UHg2 [P6/mmm]; DFT (PBEsol); magnetization M: 1.1 μB/atom
C8H5ClN4 [P-1]; HISS; electron effective mass m*: 1.92 mₑ